DFT results

compound  space group  case  theory  ρ_calc [g/cm^3]  cohesive energy (E_coh) [eV/atom]  electronic density of states at the Fermi level N(EF) [per eV per atom]
Y4Pd4H  Cm  no spin  r²SCAN  7.26  4.78  0.548